We ran HSE on Ca7CdHf12O32 (Cm) and found that its computed band gap with spin-orbit coupling is 5.81 eV.
When Zr3WN6 (Ia-3) is calculated with r²SCAN, the shear modulus is 121 GPa and the Young's modulus is 309 GPa.
When AgCdInS3(010) surface (Cc) is calculated with HSE06, as a correction to r2SCAN+rVV10, the ionisation energy by HSE06 at the most stable face is 6.42 eV and the electron affinity by HSE06 is 4.66 eV.
When Mn10Si3Sb3(10-12) surface (P-62m) is calculated with r²SCAN, the work function is 4.22 eV.
When Fe4Ni (Fmmm) is calculated with r2SCAN+rVV10, the net magnetic moment is 2.28 μB/atom. Experiment gives Fe0.8Ni0.2 (alloy) a saturation moment per atom of 2.22 μB.
We ran HSE on KScSe2 (R-3m) and found that its formation energy is -1.82 eV/atom.
We ran r2SCAN+U on LuVO3 perovskite(121) surface and found that its adsorption energy of CO on a metal or metalloid ion is -0.87 eV.
We ran GGA-PBEsol on Hf2S (P63/mmc) and found that its shear modulus is 80 GPa and its Young's modulus is 201 GPa.
We ran r2SCAN+rVV10 on the (110) surface of HfRh3B (Pm-3m) and found that its work function is 4.11 eV.
We ran r²SCAN on Ti7TaN8 (Fm-3m) and found that its volume is 9.6 Å³/atom.
When Cu4CdZnSn2S8 (P-42m) is calculated with HSE, the energy of the cheapest swap of two unlike atoms is -0.10 eV.
When Ca16Ge15O48N (P-1) is calculated with r2SCANh (remark: the magnetic order is undecided), the net magnetic moment is 0.01 μB/atom.